First-principles data

We ran r2SCAN+rVV10 on the etch step (*O)3Si(NH2) + HCl(g) → (*O)3SiCl + NH3(g) (HCl replacing NH2) on α-SiO2 (cristobalite) (101) functionalized with 4.9 NH2 groups per nm² (1.63 nm² surface cell) (remark: the saddle covers only a later part of the step; the surface is metastable, as it has a lower form; charges from the smooth valence density) and found that its q_Bader(reacting Si) at the TS is 3.17 e, its q_Bader(reacting N) at the TS is -1.28 e, its q_Bader(reacting Cl) at the TS is -0.77 e and its q_Bader(reacting H) at the TS is 0.41 e. We ran r2SCAN+rVV10 on the etch step (*N)SiF3 + H(g) → *N• + SiHF3(g) (H• breaking the last Si-N back bond, from the Si side; once the site has reacted with 2 HF) on β-phase Si3N4 (0001) surface functionalized with fluorine at 6.0 atoms/nm² and NH at 6.0 groups/nm² (1.50 nm² surface cell) (remark: charges from the smooth valence density) and found that its q_Bader(reacting Si) at the TS is 3.16 e, its q_Bader(reacting N) at the TS is -1.86 e and its q_Bader(reacting H) at the TS is -0.45 e.